| Formula | Space group | Method | Direction-averaged hole mass [mₑ] |
|---|---|---|---|
| HgCdAsBr | Pmma | r2SCAN+D4, averaged at 300 K | 0.52 |